Nb5TiN3 in Cm, no. 8
functional: r²SCAN
electrical resistivity at 300 K: 27 μΩ·cm

Ga3AlCa6As8 in P1, no. 1
functional: r²SCAN
conduction-band effective mass: 0.40 m0

Al3In4Sb4As3 in R3m, no. 160
functional: GGA-PBEsol
computed E_g: 0.0 eV

CuGePSe in R3m, no. 160
functional: HSE
remark: without LO-TO splitting
top zone-centre optical mode: 390 cm^-1

In2Ni in Fm-3m, no. 225, (001) plane strained biaxially by +1%
functional: r²SCAN
density of electronic states g(E) within roughly 0.2 eV on either side of the Fermi level: 0.434 states/eV per atom
average v_F: 9.960 10⁵ m/s
energy relative to the unstrained structure: 2.018 meV/atom
mean in-plane stress σ_∥ (positive = tensile): 1.618 GPa

LaYLuAlO6 in R3
functional: HSE
remark: doubtful: it includes the strain energy of another functional's geometry
enthalpy of mixing ΔH_mix from the R-3 end members Y2LuAlO6 and La2LuAlO6: 4.361 meV/atom

InTi2LaC in P4/mmm, no. 123
functional: HSE
remark: doubtful: the cells may be in different spin or electronic states, so their differences needn't come from the stated change; without LO-TO splitting
top zone-centre optical mode: 455 cm^-1

Na2CdZn3AlGaTe8 in P1
functional: r²SCAN
B_0: 37 GPa